Q: What does WC give for rhombohedral GeTiSn2O8 [No. 160] (remark: doubtful: it includes the strain energy of another functional's geometry)?
A: The excess enthalpy over a mechanical mixture of R3m GeTi3O8 and R3m GeSn3O8 is -19.79 meV atom⁻¹.